{"compound": "bare Ru(0001) surface", "system": "reaction [C2H5O]* + Hf(NEtMe)4 → NEtMe* + [C2H5O]Hf(NEtMe)3 (Hf(NEtMe)4 = tetrakis(ethylmethylamido)hafnium) at a full inhibitor layer of ethanol (bound by EtOH → C2H5O* + ½ H2; 5.7 per nm²), 1.57 nm² cell, gas at 10 Pa", "method": "transition-state theory on rev-vdW-DF2//r²SCAN+rVV10", "remark": "not checked against measurements; an unconfirmed saddle; the separated products may be too high; with estimated vibrations", "log10 of the net rate per site in s⁻¹ at 150 °C, for this reaction in the absence of competing ones": -27.7, "log10 of the net rate per site in s⁻¹ at 250 °C, for this reaction in the absence of competing ones": -23.7, "log10 of the net rate per site in s⁻¹ at 350 °C, for this reaction in the absence of competing ones": -21.0}